DFT results

compound	space group	case	method	remark	result
ordered Sn1.5Ge0.5C	P3m1, #156	at 2 gigapascals	DFT-PBEsol	-	D(E) averaged from about 0.2 eV below to about 0.2 eV above E_F 0.241 states/eV per atom
ordered PdGe0.5Si0.5	Pmn21, #31	[001] axis strained uniaxially by +1.5%	DFT (LDA)	-	D(E) averaged from about 0.2 eV below to about 0.2 eV above E_F 0.267 states/eV per atom
ZrMoN2	P63/mmc	at 4 GPa	SCAN	-	D(E) averaged from about 0.2 eV below to about 0.2 eV above E_F 0.586 states/eV per atom
Co2Ni2Al3	R-3m	+2.4% biaxial strain in the (0001) plane	DFT-PBEsol	-	D(E) averaged from about 0.2 eV below to about 0.2 eV above E_F 1.030 states/eV per atom
Sb2O3	P42/mcm, #132	constrained to the Y2O3 lattice	DFT-PBEsol	doubtful	D(E) averaged from about 0.2 eV below to about 0.2 eV above E_F 0.136 states/eV per atom
CuCo3PtNi3	P-4m2	-	vdW-DF-cx	-	D(E) averaged from about 0.2 eV below to about 0.2 eV above E_F 1.182 states/eV per atom; spin polarisation of the electronic states near the Fermi level -67.51 %; largest atomic spin magnetic moment 1.731 Bohr magnetons
A15 AuTa3	-	-	DFT-PBEsol	-	D(E) averaged from about 0.2 eV below to about 0.2 eV above E_F 1.472 states/eV per atom
Mg3Li2As2Te	P4/mmm, #123	-	DFT-PBE	-	D(E) averaged from about 0.2 eV below to about 0.2 eV above E_F 0.260 states/eV per atom
AuSb4	Ccce	-	LDA (VWN)	doubtful	D(E) averaged from about 0.2 eV below to about 0.2 eV above E_F 0.435 states/eV per atom
NiFe2Pt3	Pmm2, #25	-	DFT-PBE	-	D(E) averaged from about 0.2 eV below to about 0.2 eV above E_F 0.834 states/eV per atom; spin polarisation of the electronic states near the Fermi level -27.42 %; largest atomic spin magnetic moment 2.925 Bohr magnetons
Ni3Co3Fe2	P4mm, #99	-	DFT-PBEsol	-	D(E) averaged from about 0.2 eV below to about 0.2 eV above E_F 0.765 states/eV per atom; spin polarisation of the electronic states near the Fermi level -59.24 %; largest atomic spin magnetic moment 2.700 Bohr magnetons
κ-AlFe3C	Pm-3m, #221	-	DFT (LDA)	-	D(E) averaged from about 0.2 eV below to about 0.2 eV above E_F 0.892 states/eV per atom; spin polarisation of the electronic states near the Fermi level -63.87 %; largest atomic spin magnetic moment 1.124 Bohr magnetons
Sn2CdAu	P-3m1, #164	+3% biaxial strain in (10-10), no Poisson relaxation	DFT-PBEsol	-	D(E) averaged from about 0.2 eV below to about 0.2 eV above E_F 0.387 states/eV per atom; average of the two in-plane principal stresses (tension taken as positive) 3.410 GPa
MnTaGe4	C2/m, #12	[010] axis strained uniaxially by +1.2%	DFT-PBEsol	-	D(E) averaged from about 0.2 eV below to about 0.2 eV above E_F 0.390 states/eV per atom; spin polarisation of the electronic states near the Fermi level 10.31 %; largest atomic spin magnetic moment 1.416 Bohr magnetons; strain-induced change in total energy 0.979 meV/atom; uniaxial stress (tension positive) 1.915 GPa
Pt2Co3Fe5	P4/mmm, #123	-	DFT-PBE	-	D(E) averaged from about 0.2 eV below to about 0.2 eV above E_F 0.742 states/eV per atom; spin polarisation of the electronic states near the Fermi level -47.82 %; largest atomic spin magnetic moment 2.715 Bohr magnetons
Ru2TaN3	P-3m1, #164	at 9 gigapascals	DFT-r2SCAN	doubtful	D(E) averaged from about 0.2 eV below to about 0.2 eV above E_F 0.216 states/eV per atom